Calculated properties

Task: estimate the PET-MAD-S 1.6 (machine-learned potential) result for Ru4NiAl5 (C2/m) (+1.5% uniaxial strain along [010]).
Answer: mean atomic volume 13.1 Å^3/atom